Simulation summary

Crystal  System  Functional  Remark  Energetically favoured defect charge q throughout the energy gap of 4H-SiC [e]
•C≡Si3 center with F added close to the SiO₂/4H-SiC{0001} interface of model 3  0.9 Å into the 4H-SiC from interface 2, the C face, (000-1), of 4H-SiC against SiO2  DFT (r2SCAN)  one site in one model; shallow levels aren't counted; a lower structure may be missing  0.00